First-principles data

Silicon at the aluminum position in AlRhRuTi [F-43m] (substitution level 1/8) was studied in optB88-vdW (remark: doubtful: it includes the strain energy of another functional's geometry), where its substitution energy equals 0.7 eV. Nickel at the palladium position (9-fold site) in Al₆CaPd₄ [P-6m2] (substitution level 1/12) was studied in DFT (PBEsol), where its substitution energy equals 0.3 eV. Sb substituting for Si (site 3 of 5) in Sn6GeSi5 [Pm] (1 in 10) was studied in hybrid DFT (HSE06), where its substitution energy equals 0.3 eV. Germanium at the gallium position in BaGa₄Zn₃ [P4/mmm] (substitution level 1/16) was studied in DFT (PBEsol), where its substitution energy equals 0.0 eV. Within DFT (PBEsol), nitrogen at the sulfur position (next to 4 Cd) in Cd₅HgS₆ [P2] (substitution level 1/12) is found to have a substitution energy of 3.6 eV. Germanium at the aluminum position in Al₁₂V [Im-3] (substitution level 1/24) was studied in r²SCAN+SOC (remark: doubtful: it includes the strain energy of another functional's geometry), where its substitution energy equals 0.1 eV. Aluminum at the gallium position in Ga₂ScZn₂ [I4/mmm] (substitution level 1/10) was studied in DFT (r2SCAN), where its substitution energy equals 0.3 eV. Silicon at the phosphorus position (next to 3 B and 1 Ga) in B₂GaP₂Sb [P3m1] (substitution level 1/8) was studied in hybrid DFT (HSE06) (remark: doubtful: it includes the strain energy of another functional's geometry), where its substitution energy equals 0.4 eV. Sulfur at the nitrogen position (site 4 of 4) in GaN₇Sc₆ [C2/m] (substitution level 1/21) was studied in rev-vdW-DF2 (remark: doubtful: it includes the strain energy of another functional's geometry), where its substitution energy equals 1.1 eV. Within DFT (PBEsol), cobalt at the ruthenium position in In₃RuY [Pm-3m] (substitution level 1/6) (remark: doubtful) is found to have a substitution energy of 0.5 eV. Phosphorus at the nitrogen position in C₃Lu₂N₆ [R32] (substitution level 1/24) was studied in hybrid DFT (HSE06), where its substitution energy equals 2.2 eV. Within PBEsol+D3(BJ), silicon at the gallium position (next to 1 P and 3 Sb) in Al₂Ga₄P₃Sb₃ [Pm] (substitution level 1/8) (remark: doubtful: it includes the strain energy of another functional's geometry) is found to have a substitution energy of 0.8 eV. Tungsten at the molybdenum position (6-fold site) in C₂Mo₃Si [P6₃/mmc] (substitution level 1/24) was studied in hybrid DFT (HSE06) (remark: doubtful: the cells may differ in a second way, such as a distortion that only some of them made, so their differences needn't come from the stated change), where its substitution energy equals 0.1 eV. Within DFT (r2SCAN), Zn substituting for Cu in AgCuIn4 [Fmmm] (1 in 4) is found to have a substitution energy of 0.1 eV. Within DFT (r2SCAN), gold at the indium position in AgInSe₂ [R-3m] (substitution level 1/7) is found to have a substitution energy of 1.7 eV. Zirconium at the hafnium position (site 1 of 2) in Hf₄MgSe₈ [R-3m] (substitution level 1/8) was studied in DFT (PBEsol), where its substitution energy equals -0.3 eV. Silicon at the carbon position in CHf₂Pb [P6₃/mmc] (substitution level 1/8) was studied in r²SCAN+SOC (remark: doubtful: it includes the strain energy of another functional's geometry), where its substitution energy equals 2.5 eV. Aluminum at the tin position (next to 4 Hf, 4 Nb and 1 Zr) in ordered Hf₀.₅Zr₀.₅NbSn [I4mm] (substitution level 1/10) was studied in DFT (PBEsol), where its substitution energy equals 0.3 eV. Within DFT-LDA, Te substituting for Si (site 1 of 2) in SiO2 [P212121] (1 in 8) (remark: doubtful: it includes the strain energy of another functional's geometry) is found to have a substitution energy of 6.4 eV. Br substituting for Se (site 2 of 3) in Pt5Se6Te4 [P-1] (1 in 12) was studied in hybrid DFT (HSE06) (remark: doubtful: it includes the strain energy of another functional's geometry), where its substitution energy equals 0.8 eV. Copper at the silver position in AgPd₂Se₄ [I4₁/amd] (substitution level 1/4) was studied in DFT-LDA (remark: doubtful: it includes the strain energy of another functional's geometry), where its substitution energy equals -0.2 eV. Arsenic at the oxygen position (site 3 of 4) in Bi₂O₄Sr [C2/m] (substitution level 1/16) was studied in HSE06+D3(BJ) (remark: doubtful: it includes the strain energy of another functional's geometry), where its substitution energy equals 4.9 eV. Within SevenNet-l3i5 (machine-learned potential), zinc at the copper position (7-fold site) in Al₂Cu₄HfSr [P-6m2] (substitution level 1/16) is found to have a substitution energy of -0.1 eV. Titanium at the niobium position in NbTa₂W₅ [P-4m2] (substitution level 1/4) was studied in DFT (PBEsol), where its substitution energy equals 0.0 eV. Within r²SCAN+SOC, molybdenum at the titanium position in Sn₄TaTi [I4/mcm] (substitution level 1/4) (remark: doubtful: it includes the strain energy of another functional's geometry) is found to have a substitution energy of 1.2 eV. Within hybrid DFT (HSE06), rhenium at the copper position in BC₄CuN₄ [P-43m] (substitution level 1/4) (remark: doubtful: it includes the strain energy of another functional's geometry) is found to have a substitution energy of 4.3 eV. Within hybrid DFT (HSE06), indium at the iridium position in L12 Ir₃Ta [Pm-3m] (substitution level 1/24) (remark: doubtful: it includes the strain energy of another functional's geometry) is found to have a substitution energy of 2.1 eV. In substituting for Al (next to 6 Al and 6 Cu) in NiCu2Al2 [R3m] (1 in 14) was studied in DFT (r2SCAN), where its substitution energy equals 1.2 eV. Within DFT-LDA, indium at the magnesium position in MgY₃Zn₄ [R-3m] (substitution level 1/4) (remark: doubtful: it includes the strain energy of another functional's geometry) is found to have a substitution energy of -0.2 eV. Within r²SCAN+D3(BJ), potassium at the strontium position in Ca₂NSrZn [Pmmm] (substitution level 1/6) is found to have a substitution energy of 1.5 eV. Tin at the tellurium position (site 3 of 3) in m-GaTe (substitution level 1/18) was studied in DFT-LDA (remark: doubtful: it includes the strain energy of another functional's geometry), where its substitution energy equals 2.0 eV. Within DFT-LDA, tungsten at the platinum position in L12 Fe₃Pt (substitution level 1/8) (remark: doubtful: it includes the strain energy of another functional's geometry) is found to have a substitution energy of 0.1 eV.